First-principles data

formula	symmetry	theory	result
Ba2P2S6	P21/c	r²SCAN+rVV10	percent change in lattice parameter a per 1% change in volume 0.22; per cent change in b-axis length for a unit-cell volume change of 1 per cent 0.75; percent expansion of the c axis for 1% volume expansion 0.06
LiMgN	Pnma	r2SCAN	percent change in lattice parameter a per 1% change in volume 0.34; per cent change in b-axis length for a unit-cell volume change of 1 per cent 0.31; percent expansion of the c axis for 1% volume expansion 0.35
ordered Zr0.75Ti0.25O2	I-42m	r2SCAN	percent change in lattice parameter a per 1% change in volume 0.26; percent expansion of the c axis for 1% volume expansion 0.48
Tm2Cu2In	P4/mbm	r2SCAN	percent change in lattice parameter a per 1% change in volume 0.30; percent expansion of the c axis for 1% volume expansion 0.41